Computed values

According to LDA, Ba2Ta2Se2OF2 (I4/mmm, No. 139) has a volume per atom of 18 Å³/atom.
At the r²SCAN+rVV10 level, Pb4SSe2Te (R3m, No. 160) (at 4 GPa) shows a theoretical band gap of 0.5 eV.
At the GW (G0W0@HSE06) level, Na3In3SeS5 (P31m, No. 157) (at 2 GPa) shows a theoretical band gap of 3.4 eV.
At the LDA level, Cs2Cd2SSe2 (C2/m, No. 12) (remark: without LO-TO splitting) shows a top zone-centre optical mode of 343 1/cm.
At the r2SCAN level, Al2PAs (Pmc21, No. 26) (at 6 GPa) shows a theoretical band gap of 2.0 eV.
According to HSE06, VGaFe2 (P4/mmm) has a minimum optical phonon frequency ω_min at the Γ point (imaginary modes negative) of 151.9 1/cm.
According to r2SCAN, CaCu2O4 (Pmna, No. 53) (remark: doubtful) has a harmonic average of the effective mass of holes over crystal directions of 2.651 m_e.
According to r2SCAN, Na2YAuI5Br (P1, No. 1) (remark: doubtful) has a CBM effective mass of 1.23 m_e.
According to r2SCAN, rhombohedral aluminum carbide (-1.5% uniaxial strain along [1-100], other dimensions held) has a total energy per atom referenced to zero strain of 2.907 meV per atom and a uniaxial stress (tension positive) of -5.493 GPa.
According to PBEsol, SrAgZnSi2 (I-4m2, No. 119) (remark: without LO-TO splitting) has a top zone-centre optical mode of 415 1/cm.
At the PET-OMat-S (machine-learned potential) level, InBAl3Sb5 (Imm2, No. 44) shows a VRH shear modulus G of 27.11 GPa, a polycrystalline Young's modulus (Hill) of 69.13 GPa, a Poisson's ratio (Voigt–Reuss–Hill average) of 0.275, a Vickers hardness predicted by an empirical model of 4.093 GPa, an aggregate compressional wave velocity VP of 4.313 km s⁻¹ and a S-wave velocity of the polycrystalline material of 2.401 km s⁻¹.
According to r²SCAN+SOC, K2PbI4 (C2/m, No. 12) (remark: doubtful: it includes the strain energy of another functional's geometry) has an enthalpy of formation of -1.4 eV/atom.
At the optB88-vdW level, perovskite rubidium calcium hydride shows a minimum optical phonon frequency ω_min at the Γ point (imaginary modes negative) of 108.0 1/cm.
According to HSE06+D3, GaCl2I (P-1, No. 2) has a theoretical band gap of 4.5 eV.
At the rVV10 level, ZrPt2SSe5 (P3m1, No. 156) (+2.25% uniaxial strain along [0001]) shows a N(E) within ~0.2 eV of EF of 0.127 states/eV per atom, a total energy per atom referenced to zero strain of 1.171 meV per atom and a uniaxial stress (tension positive) of 0.720 GPa.
According to HSE06, Ba2C2Te (C2/m, No. 12) has an enthalpy of formation of -0.8 eV/atom.